We ran HSE06 on r2SCAN geometries on an O atom (bonded to 3 In and 1 Zn; 3.66 Å from the defect) at an O vacancy with one H 2.8 Å away (charge -1; as H on metal; the missing O was bonded to 2 In and 1 Zn; the metals nearest to the vacant site are In at 1.8 Å, Zn at 1.9 Å, In at 2.5 Å, Zn at 2.7 Å and In at 3.6 Å) in indium zinc oxide (amorphous, 5 In per 1 Zn) (remark: such values missed their lab check; a learned potential made the glass; it may ionize in a larger cell; metals trap two of the electrons, and in HSE06 such forms are almost never as stable as charge +1) and found that its oxygen-17 quadrupolar coupling C_Q is 3.25 MHz.